{"compound": "tetragonal CdGeAs2(110) with a CdI2-type PdTe2(0001) overlayer", "method": "r²SCAN+rVV10 with HSE06 band edges", "remark": "this method failed a lab check: a barrier's change between two metals on one substrate", "n-type Schottky barrier [eV]": 0.0357, "p-type Schottky barrier [eV]": 0.418}
{"compound": "monoclinic V2Se9(110)/orthorhombic Sb2S3(100) junction", "method": "r²SCAN+rVV10 with HSE06 band edges", "valence-band offset (V2Se9 minus Sb2S3) [eV]": 0.474, "conduction-band offset (V2Se9 minus Sb2S3) [eV]": 0.223}
{"compound": "monoclinic Ga4GeO8(20-1) covered by cubic LaRu2(111)", "method": "r²SCAN+rVV10", "shortest interfacial contact distance [Å]": 2.23, "interface dipole potential step ΔV [eV]": -3.26}
{"compound": "cubic Ge(111) with an orthorhombic NiGe(101) overlayer", "method": "r²SCAN+rVV10 with HSE06 band edges", "remark": "this method failed a lab check: a barrier's change between two metals on one substrate", "n-type Schottky barrier [eV]": 0.802, "p-type Schottky barrier [eV]": -0.131, "measured": "NiGe on Ge: Schottky barrier for electrons = 0.56 eV (n-type Ge, low-temperature diode measurements, Arrhenius thermionic emission), Schottky barrier for holes = 0.1 eV (film, 298 K, no sulfur segregation, approximate, I-V thermionic emission)"}
{"compound": "rhombohedral Sr3P2O8(01-12) covered by cubic LaPd3(110), fit 2", "method": "r²SCAN+rVV10", "remark": "this method failed a lab check: work of separation", "work of separation per unit area [J/m^2]": 0.949}
{"compound": "orthorhombic Ag2SiO3(001)/β-Li3Sb(100) junction", "method": "r²SCAN+rVV10 with HSE06 band edges", "valence-band offset (Ag2SiO3 minus Li3Sb) [eV]": -1.67, "conduction-band offset (Ag2SiO3 minus Li3Sb) [eV]": -0.680}
{"compound": "orthorhombic Ag2SeO4(001) with a cubic Ti2C(111) overlayer", "method": "r²SCAN+rVV10 with HSE06 band edges", "remark": "this method failed a lab check: a barrier's change between two metals on one substrate", "n-type Schottky barrier [eV]": 0.279, "p-type Schottky barrier [eV]": 1.76}
{"compound": "cubic RhSi(110) covered by face-centered cubic Al(110), fit 2", "method": "r²SCAN+rVV10", "work of separation per unit area [J/m^2]": 2.40, "shortest interfacial contact distance [Å]": 2.42, "contact potential difference (CPD) [eV]": -0.827}
{"compound": "I41/amd ThSiO4(100) on F-43m CdTe(110)", "method": "r²SCAN+rVV10", "work of separation per unit area [J/m^2]": 0.804, "shortest interfacial contact distance [Å]": 2.26, "interface dipole potential step ΔV [eV]": -0.432}
{"compound": "P3121 Se(10-10) on F-43m InP(111)A, fit 2", "method": "r²SCAN+rVV10 with HSE06 band edges", "valence-band offset (Se minus InP) [eV]": 0.354, "conduction-band offset (Se minus InP) [eV]": 0.547}
{"compound": "P3121 GaAsO4(0001) on P63/mmc WSe2(0001)", "method": "r²SCAN+rVV10", "work of separation per unit area [J/m^2]": 0.316, "shortest interfacial contact distance [Å]": 2.84, "interface dipole potential step ΔV [eV]": 0.679}
{"compound": "B1 HoN(100)/tetragonal SnO2(100) junction", "method": "r²SCAN+rVV10 with HSE06 band edges", "remark": "4f levels left out", "valence-band offset (HoN minus SnO2) [eV]": 3.35, "conduction-band offset (HoN minus SnO2) [eV]": 1.33}
{"compound": "antifluorite K2Te(111)/rhombohedral Al6Ge5(10-11) junction", "method": "r²SCAN+rVV10 with HSE06 band edges", "valence-band offset (K2Te minus Al6Ge5) [eV]": -1.78, "conduction-band offset (K2Te minus Al6Ge5) [eV]": 0.195}
{"compound": "In0.5625Ga0.4375As0.625P0.375/In0.9375Al0.0625As0.5625P0.4375 heterojunction on InP(110)", "method": "HSE06 with spin–orbit coupling", "conduction-band offset (In0.9375Al0.0625As0.5625P0.4375 minus In0.5625Ga0.4375As0.625P0.375) [eV]": 0.0557, "valence-band offset (In0.5625Ga0.4375As0.625P0.375 minus In0.9375Al0.0625As0.5625P0.4375) [eV]": 0.00458, "calculated band gap E_g of In0.5625Ga0.4375As0.625P0.375 [eV]": 0.859, "calculated band gap E_g of In0.9375Al0.0625As0.5625P0.4375 [eV]": 0.919}
{"compound": "hexagonal CdS(10-10) covered by cubic ThO2(111)", "method": "r²SCAN+rVV10", "work of separation per unit area [J/m^2]": 0.976, "shortest interfacial contact distance [Å]": 2.23, "interface dipole potential step ΔV [eV]": -1.22}
{"compound": "iron diboride (FeB2)", "space_group": "Pnma", "method": "r2SCAN", "area of the smallest interface cell matching the InP(001) substrate to within 2% [Å²]": 227, "in-plane strain for the best simple epitaxial match to (001)-oriented InP [%]": 12.5}